{"formula": "a-Al₂SiO₅", "case": "reaction Al-O + NH3 → Al-NH2 + H-O of one molecule with one Al-O bond, at one 1.7 Å bond picked for a low transition state, with the attacked Al bonded to 4 O, and the leaving O to 2 Al at an angle of 126° to the bond, at the transition state", "xc": "r²SCAN+rVV10", "remark": "a learned potential made the glass; other bonds change too; the attacked bond doesn't fully break", "imaginary wavenumber with the rest of the glass held still [cm-1]": 694, "distance from the attacked Al to the leaving O [Å]": 1.79, "distance from the attacked Al to the molecule's N [Å]": 2.48, "distance from the molecule's N to the transferred H [Å]": 1.40, "distance from the leaving O to the transferred H [Å]": 1.12}
{"formula": "methylated silica glass (SiCOH) with equal numbers of methyl groups and Si atoms (simulation cell Si₂₂C₂₂O₃₃H₆₆)", "case": "reaction Si-O + CH3OH → Si-OCH3 + H-O of one molecule with one Si-O bond, at one 1.62 Å bond picked as typical, with the attacked Si bonded to 3 O and 1 C, and the leaving O to 2 Si at an angle of 132° to the bond, at the transition state", "xc": "r²SCAN+rVV10", "remark": "the glass is a bond-switching model", "imaginary wavenumber with the rest of the glass held still [cm-1]": 782, "distance from the attacked Si to the leaving O [Å]": 1.92, "distance from the attacked Si to the molecule's O [Å]": 1.80, "distance from the molecule's O to the transferred H [Å]": 1.15, "distance from the leaving O to the transferred H [Å]": 1.26}
{"formula": "OSG (SiCOH) with one methyl group per three Si atoms (modeled as Si₃₀C₁₀O₅₅H₃₀)", "case": "reaction Si-CH3 + H2S → Si-SH + CH4 of one molecule with one Si-CH3 bond, at one 1.84 Å bond picked as typical, with the attacked Si bonded to 3 O and 1 C, and the leaving C to 3 H and 1 Si at angles of 110°, 111° and 111° to the bond, at the transition state", "xc": "r²SCAN+rVV10", "remark": "the glass is a bond-switching model; the saddle has a second imaginary mode", "imaginary wavenumber with the rest of the glass held still [cm-1]": 789, "distance from the attacked Si to the leaving C [Å]": 2.26, "distance from the attacked Si to the molecule's S [Å]": 2.61, "distance from the molecule's S to the transferred H [Å]": 1.78, "distance from the leaving C to the transferred H [Å]": 1.28}
{"formula": "amorphous SiO_x network with stoichiometry x = 1.5 (represented by Si₄₄O₆₆)", "case": "reaction Si-Si + H2 → Si-H + H-Si of one molecule with one Si-Si bond, at one 2.36 Å bond picked for a low transition state and for a low product, with the attacked Si bonded to 2 O and 2 Si, and the leaving Si to 2 O and 2 Si at angles of 100°, 101° and 108° to the bond, at the transition state", "xc": "r²SCAN+rVV10", "remark": "the glass is a bond-switching model; other bonds change too; the highest of 2 saddles", "imaginary wavenumber with the rest of the glass held still [cm-1]": 837, "distance from the attacked Si to the leaving Si [Å]": 2.73, "distance from the attacked Si to the molecule's attacking H [Å]": 1.69, "distance from the molecule's attacking H to the transferred H [Å]": 1.26, "distance from the leaving Si to the transferred H [Å]": 2.43}
{"formula": "a-Y₂Si₂O₇", "case": "reaction Y-O + NH3 → Y-NH2 + H-O of one molecule with one Y-O bond, at one 2.39 Å bond picked for a low transition state, with the attacked Y bonded to 8 O, and the leaving O to 1 Si and 2 Y at angles of 92° and 112° to the bond, at the transition state", "xc": "r²SCAN+rVV10", "remark": "a learned potential made the glass; other bonds change too", "imaginary wavenumber with the rest of the glass held still [cm-1]": 420, "distance from the attacked Y to the leaving O [Å]": 3.24, "distance from the attacked Y to the molecule's N [Å]": 2.36, "distance from the molecule's N to the transferred H [Å]": 1.38, "distance from the leaving O to the transferred H [Å]": 1.12}
{"formula": "a-La₂Si₂O₇", "case": "reaction La-O + CH3OH → La-OCH3 + H-O of one molecule with one La-O bond, at one 2.16 Å bond picked for a low transition state and for a low product, with the attacked La bonded to 6 O, and the leaving O to 3 La at angles of 127° and 138° to the bond, at the transition state", "xc": "r²SCAN+rVV10", "remark": "a learned potential made the glass; other bonds change too; the attacked bond doesn't fully break", "imaginary wavenumber with the rest of the glass held still [cm-1]": 906, "distance from the attacked La to the leaving O [Å]": 2.34, "distance from the attacked La to the molecule's O [Å]": 2.47, "distance from the molecule's O to the transferred H [Å]": 1.20, "distance from the leaving O to the transferred H [Å]": 1.28}
{"formula": "a-Zn₂SiO₄", "case": "reaction Zn-O + H2 → Zn-H + H-O of one molecule with one Zn-O bond, at one 2.01 Å bond picked for a low product, with the attacked Zn bonded to 5 O, and the leaving O to 1 Si and 2 Zn at angles of 95° and 140° to the bond, at the transition state", "xc": "r²SCAN+rVV10", "remark": "a learned potential made the glass; other bonds change too; reducing the cations instead may be far more favourable", "imaginary wavenumber with the rest of the glass held still [cm-1]": 518, "distance from the attacked Zn to the leaving O [Å]": 2.60, "distance from the attacked Zn to the molecule's attacking H [Å]": 1.67, "distance from the molecule's attacking H to the transferred H [Å]": 0.99, "distance from the leaving O to the transferred H [Å]": 1.26}
{"formula": "amorphous Ta3N5", "case": "reaction Ta-N + NH3 → Ta-NH2 + H-N of one molecule with one Ta-N bond, at one 2.06 Å bond picked as typical, with the attacked Ta bonded to 5 N, and the leaving N to 4 Ta at angles of 100°, 112° and 134° to the bond, at the transition state", "xc": "r²SCAN+rVV10", "remark": "a learned potential made the glass; other bonds change too; the attacked bond doesn't fully break", "imaginary wavenumber with the rest of the glass held still [cm-1]": 797, "distance from the attacked Ta to the leaving N [Å]": 2.24, "distance from the attacked Ta to the molecule's N [Å]": 2.29, "distance from the molecule's N to the transferred H [Å]": 1.39, "distance from the leaving N to the transferred H [Å]": 1.20}
{"formula": "amorphous Si:H at 10 at.% H concentration (cell composition H₁₂Si₁₀₈)", "case": "reaction Si-H + HBr → Si-Br + H2 of one molecule with one Si-H bond, at one 1.5 Å bond picked as typical, with the attacked Si bonded to H at 1.50, Si at 2.33, Si at 2.35 and Si at 2.48 Å, and the leaving H to 1 Si, at the transition state", "xc": "r²SCAN+rVV10", "remark": "a learned potential made the glass", "imaginary wavenumber with the rest of the glass held still [cm-1]": 146, "distance from the attacked Si to the leaving H [Å]": 1.74, "distance from the attacked Si to the molecule's Br [Å]": 3.00, "distance from the molecule's Br to the transferred H [Å]": 1.94, "distance from the leaving H to the transferred H [Å]": 0.87}
{"formula": "a-ZnSnO₃", "case": "reaction Zn-O + H2 → Zn-H + H-O of one molecule with one Zn-O bond, at one 2.07 Å bond picked as typical, with the attacked Zn bonded to 4 O, and the leaving O to 3 Zn and 1 Sn at angles of 80°, 109° and 125° to the bond, at the transition state", "xc": "r²SCAN+rVV10", "remark": "a learned potential made the glass; other bonds change too; reducing the cations instead may be far more favourable; a higher saddle may lie on the way", "imaginary wavenumber with the rest of the glass held still [cm-1]": 359, "distance from the attacked Zn to the leaving O [Å]": 2.64, "distance from the attacked Zn to the molecule's attacking H [Å]": 1.97, "distance from the molecule's attacking H to the transferred H [Å]": 0.90, "distance from the leaving O to the transferred H [Å]": 1.33}
{"formula": "a-Si₂N₂O", "case": "reaction Si-O + H2S → Si-SH + H-O of one molecule with one Si-O bond, at one 1.64 Å bond picked as typical, with the attacked Si bonded to 1 O and 3 N, and the leaving O to 2 Si at an angle of 133° to the bond, at the transition state", "xc": "r²SCAN+rVV10", "remark": "a learned potential made the glass; the attacked bond doesn't fully break", "imaginary wavenumber with the rest of the glass held still [cm-1]": 246, "distance from the attacked Si to the leaving O [Å]": 1.84, "distance from the attacked Si to the molecule's S [Å]": 2.44, "distance from the molecule's S to the transferred H [Å]": 1.82, "distance from the leaving O to the transferred H [Å]": 1.04}
{"formula": "a-ZrO₂", "case": "reaction Zr-O + HBr → Zr-Br + H-O of one molecule with one Zr-O bond, at one 2.18 Å bond picked as typical, with the attacked Zr bonded to 7 O, and the leaving O to 3 Zr at angles of 102° and 103° to the bond, at the transition state", "xc": "r²SCAN+rVV10", "remark": "a learned potential made the glass; other bonds change too; the attacked bond doesn't fully break", "imaginary wavenumber with the rest of the glass held still [cm-1]": 114, "distance from the attacked Zr to the leaving O [Å]": 2.13, "distance from the attacked Zr to the molecule's Br [Å]": 2.92, "distance from the molecule's Br to the transferred H [Å]": 1.51, "distance from the leaving O to the transferred H [Å]": 1.65}